Calculated properties

With HSE, we obtain for YAl2Ge2 [P-3m1] (r2SCAN structure) a ⟨v_F⟩ of 9.24 ×10⁵ m/s.
Calculations on BiPtTe [P213] (r2SCAN structure) with GGA-PBEsol (remark: without dispersion, so weakly bound layers or chains may lie too far apart) yield a ⟨v_F⟩ of 5.75 ×10⁵ m/s.
Calculations on YCu2Sn2 [P4/nmm] (r²SCAN geometry) with GGA-PBEsol yield a ⟨v_F⟩ of 7.06 ×10⁵ m/s.
Calculations on Ca2Ni12As7 [P-6] (r²SCAN geometry) with HSE yield a ⟨v_F⟩ of 3.77 ×10⁵ m/s.
With r2SCAN+SOC, we obtain for Na2Tl [C2221] (r2SCAN structure, axes a < c < b) (remark: its Fermi surface is small, so slight doping could change this greatly) a ⟨v_F⟩ of 3.29 ×10⁵ m/s.
With GGA-PBEsol, we obtain for γ''-NbNi3 [I4/mmm] (r²SCAN geometry) a ⟨v_F⟩ of 4.71 ×10⁵ m/s.
Calculations on Li3Tl [Fm-3m] (r²SCAN geometry) with r2SCAN+SOC yield a ⟨v_F⟩ of 8.71 ×10⁵ m/s.
With LAK, we obtain for Y11Ni4In9 [Cmmm] (r²SCAN geometry, c < a < b setting) a ⟨v_F⟩ of 3.96 ×10⁵ m/s.
Calculations on Os4Al13 [C2/m] (r2SCAN-relaxed structure, b < c < a) with r²SCAN yield a ⟨v_F⟩ of 4.97 ×10⁵ m/s.
Calculations on Sc2Ni [Fd-3m] (r2SCAN structure) with LAK yield a ⟨v_F⟩ of 1.39 ×10⁵ m/s.
Calculations on orthorhombic Mo2NiB2 (r2SCAN-relaxed structure, a < b < c) with r²SCAN yield a ⟨v_F⟩ of 3.93 ×10⁵ m/s.
Calculations on Y3Ru [Pnma] (r2SCAN structure, axes c < a < b) with LAK yield a ⟨v_F⟩ of 2.53 ×10⁵ m/s.
With GGA-PBEsol, we obtain for ordered ZrSb0.5P0.5 [P6_3/mmc] (r²SCAN geometry) a ⟨v_F⟩ of 4.63 ×10⁵ m/s.
With GGA-PBEsol, we obtain for W2NiP3 [C2/m] (r2SCAN structure, axes b < c < a) a ⟨v_F⟩ of 3.45 ×10⁵ m/s.
Calculations on A15 Mo3Os [Pm-3n] (r²SCAN geometry) with r2SCAN+SOC yield a ⟨v_F⟩ of 3.72 ×10⁵ m/s.
Calculations on covellite CuS (r²SCAN geometry) with GGA-PBEsol yield a ⟨v_F⟩ of 5.18 ×10⁵ m/s.